Calculated properties

With transition-state theory on rev-vdW-DF2//r2SCAN+rVV10 (no better than guessing on published processes), we obtain for the initial uptake of (2,4-dimethylpentadienyl)(ethylcyclopentadienyl)ruthenium after the inhibitor trimethoxy(propyl)silane (100 Pa; a full layer wherever it stays) on clean TiN(100) versus amorphous SiO₂ with a surface OH density of 4.1 per nm² (at 10 Pa precursor) (remark: this method missed its lab check on sticking probabilities; first steps on ideal surfaces, not a film's selectivity; one patch of a glass that a learned potential made; the limits are for a further step that takes 1 s or no time; the slab has a lower form; this approach missed its lab check on selectivity; uptake on SiO2 is rough; uptake on TiN(100) may be too high) a lower end of the estimated range of log10 of the TiN(100) versus SiO₂ uptake-rate ratio at 150 °C of -10.3, a lower end of the estimated range of log10 of the TiN(100) versus SiO₂ uptake-rate ratio at 250 °C of -2.9, a lower end of the estimated range of log10 of the TiN(100) versus SiO₂ uptake-rate ratio at 350 °C of -4.1, an upper limit of the base-10 logarithm of the uptake rate on TiN(100) relative to SiO₂ at 150 °C of 2.4, an upper limit of the base-10 logarithm of the uptake rate on TiN(100) relative to SiO₂ at 250 °C of 1.2 and an upper limit of the base-10 logarithm of the uptake rate on TiN(100) relative to SiO₂ at 350 °C of 0.0.